Computed values

DFT (PBEsol) predicts that InGa2AlSb4 (space group Cm) has a frequency of the lowest Γ-point optical mode (negative values denote imaginary frequencies) of 31.54 cm⁻¹.
MACE-MPA-0 (machine-learned potential) gives HgMg3S2Se2 (space group P3m1, No. 156) a frequency of the lowest Γ-point optical mode (negative values denote imaginary frequencies) of 29.16 cm⁻¹.
DFT (PBEsol) gives MgZn2Te3 (space group Imm2) (+3% biaxial strain in the (001) plane, other dimensions held) a frequency of the lowest Γ-point optical mode (negative values denote imaginary frequencies) of 54.47 cm⁻¹.
MACE-MPA-0 (machine-learned potential) gives Pb2HfNbO6 (space group P4mm, No. 99) a frequency of the lowest Γ-point optical mode (negative values denote imaginary frequencies) of 36.00 cm⁻¹.
PET-OMat-S (machine-learned potential) predicts that TaAl (space group P-6m2, No. 187) has a frequency of the lowest Γ-point optical mode (negative values denote imaginary frequencies) of 211.0 cm⁻¹.
DFT (PBEsol) predicts that a 2D sheet of WS2 (isotropic in-plane strain of +2%) has a frequency of the lowest Γ-point optical mode (negative values denote imaginary frequencies) of 290.7 cm⁻¹.
DFT (PBE) gives ordered Mg0.5Zn0.5O (space group P3m1, No. 156) (-0.8% strain applied along the [0001] axis) a frequency of the lowest Γ-point optical mode (negative values denote imaginary frequencies) of 130.9 cm⁻¹ and a direction-averaged optical dielectric constant of 3.765.
Tersoff (force field) gives ordered Ge0.75Si0.25 (space group R3m, No. 160) (-1.5% isotropic strain within the (0001) plane) a frequency of the lowest Γ-point optical mode (negative values denote imaginary frequencies) of 123.2 cm⁻¹.